Simulation summary

hexagonal CaCdPH(11-20) surface [#186] (6.3 Å thick) was studied in GGA-PBEsol, where its ionization potential equals 4.47 eV. Within r2SCAN meta-GGA, a (001) film of Zr3As2 (about 10 Å thick, with Ta for the outermost Zr) is found to have a work function φ of 4.13 eV. orthorhombic CrNi5 [#38] was studied in r2SCAN meta-GGA (remark: doubtful), where its net spin moment equals 0.71 μ_B/atom. Within SOGGA, a neutral zinc antisite on the titanium site (site 2 of 4) in tetragonal Ti9ZnIn2 [#123] (vs. pure elements, 24 atoms/cell) (remark: doubtful: it includes the strain energy of another functional's geometry) is found to have an E_form of 0.21 eV. trigonal HfNiCuIn [#164] was studied in r2SCAN meta-GGA, where its lattice parameter a equals 4.314 angstrom and its c lattice constant equals 7.967 angstrom. trigonal TiPd2O6 [#162] was studied in HSE06 hybrid DFT, where its theoretical band gap equals 2.18 eV. Within vdW-DF2, cubic LaIrGe(001) surface [#198] (12.9 Å thick) is found to have a density of states within about 0.2 eV of the Fermi energy of 0.557 states/eV per atom. Within r2SCAN meta-GGA, hexagonal TiIrGe [#187] is found to have an atomic volume of 15.0 Å³/atom. cubic V2MoFe(110) surface [#225] (8.3 Å thick) was studied in HISS+SOC, where its work function φ equals 4.90 eV. orthorhombic BaZnO2 [#33] was studied in GAM, where its theoretical direct band gap equals 2.620 eV. rhombohedral Rb5CuBiSb [#160] was studied in r2SCAN0 (remark: doubtful: it includes the strain energy of another functional's geometry), where its Rb5CuSb2–Rb5CuBi2 mixing energy (R-3m endmembers as reference) equals 0.475 meV atom⁻¹. A neutral Se vacancy in a sheet of PdSeO3 (40-atom cell) was studied in HSE06 hybrid DFT (remark: doubtful), where its electron affinity (EA) equals 4.59 eV. A neutral Ir vacancy in V6IrGe [Pm-3] (32-atom cell, from the pure elements) was studied in r2SCAN meta-GGA, where its E_form equals 5.36 eV. Within PET-MAD-S 1.6 (machine-learned potential), hexagonal ScSe(11-20) surface [#187] (12.6 Å thick) is found to have an E_surf of 1.08 J m-2. Tin on the germanium site in orthorhombic Si7C5Ge2 [#44] (1/4 substitution) was studied in r2SCAN+SOC, where its density of states within about 0.4 eV of the Fermi energy equals 0.135 states/eV per atom. Within HSE06 hybrid DFT, orthorhombic Mg2CdZn2Se5(100) surface [#44] (4.1 Å thick) is found to have a theoretical band gap of 3.50 eV. Within r2SCAN meta-GGA, monoclinic Ba2Sr2HfSnS8 [#6] (remark: doubtful) is found to have a reciprocal of the direction-averaged inverse hole effective mass of 0.822 m_0. Within GGA-PBEsol, monoclinic CsPdTe [#12] is found to have a minimum optical phonon frequency ω_min at the Γ point (imaginary modes negative) of 35.00 cm^-1. Boron on the copper site (site 2 of 2) in enargite-type Cu3PSe4 (x_B = 16.7%) was studied in HSE06 hybrid DFT, where its theoretical HOMO-LUMO energy gap ΔE_HL equals 0.808 eV. tetragonal CaAg3In [#107] was studied in PET-OMAD-S (machine-learned potential), where its C11 equals 51.23 GPa, its C12 equals 64.47 GPa, its C13 equals 60.78 GPa, its C33 equals 102.9 GPa and its C44 equals 24.56 GPa. Within HSE06 hybrid DFT, a two-dimensional crystal of AuCoF6 is found to have an electron affinity (EA) of 6.80 eV. Within HSE06 hybrid DFT, a neutral O vacancy (site 2 of 3) in K2LiBO3 [C2] (28-atom cell) is found to have a theoretical largest spacing between adjacent energy levels near the Fermi level of 3.025 eV and a theoretical HOMO-LUMO energy gap ΔE_HL of 3.025 eV. Within SevenNet-l3i5 (machine-learned potential), orthorhombic ScGe3 [#63] is found to have an enthalpy of formation of -0.41 eV atom⁻¹. Within MS2, rock salt SrS(110) surface (4.2 Å thick) is found to have an electron affinity (EA) of 1.66 eV. Within HISS, monoclinic Hf5C4N(100) surface [#12] (9.4 Å thick) is found to have a theoretical band gap of 0.00 eV. The (010) surface of Ir3Zn2Ga [Cmmm] (19.1 Å film) was studied in GGA-PBEsol, where its density of states within about 0.2 eV of the Fermi energy equals 0.603 states/eV per atom. Within BEEF-vdW, niobium on the ruthenium site in hexagonal Ru2B3 [#194] (1/16 substitution) is found to have a density of states within about 0.4 eV of the Fermi energy of 0.240 states/eV per atom. Within r2SCAN+D3(BJ), a sheet of Hf3SnS8 [P2/m] (2 layers) is found to have a mean nearest-neighbour distance of 2.534 angstrom, a thickness between the outermost atoms of 8.980 angstrom and an average interlayer distance d of 5.930 angstrom. Within GGA-PBEsol, Ru7SSi8 [P1] (middle pair) (remark: doubtful: a label or description may not fit the structure that was computed) is found to have an E_int of the pair (< 0 for attraction) of -0.578 eV. Within WC, a neutral Zr vacancy (7-fold site) in Zr2NiS4 [Cm] (35-atom cell, from the pure elements) (remark: doubtful: it includes the strain energy of another functional's geometry) is found to have an E_form of 5.91 eV. Within r2SCAN meta-GGA, Bi substituting for Sn (next to 3 Ni and 3 Pd) in PdAuNiSn2 [P3m1] (1 in 12) is found to have a lattice parameter a of 4.419 angstrom, a c lattice constant of 10.90 angstrom, a mean distance between the dopant and its 6 nearest neighbours of 2.732 angstrom and a ΔV_atom/V_atom of 1.208 %. Within HSE03, rhombohedral KScSeTe(11-20) surface [#160] (6.1 Å thick) is found to have an electron affinity (EA) of 2.89 eV.